We ran LDA on Al8CuRh2 (C2/m, #12) and found that its DOS near EF (about ±0.4 eV) is 0.300 states/eV per atom.
We ran PBEsol on the V_Ti (q = 0) defect (site 3 of 3) in Ti5RbSe8 (C2/m, #12) (28-atom simulation cell) (remark: doubtful: it relaxed to a cell whose proportions differ from the given one's by over 8%) and found that its DOS near EF (about ±0.4 eV) is 0.575 states/eV per atom.
When GaCr8Ta3 (P3m1, #156) is calculated with revTPSS, the DOS near EF (about ±0.4 eV) is 0.803 states/eV per atom.
We ran HSE06 on the Si_Ge defect in GaV4Ge (P4/mmm, #123) (1 of 4 replaced) and found that its DOS near EF (about ±0.4 eV) is 0.431 states/eV per atom.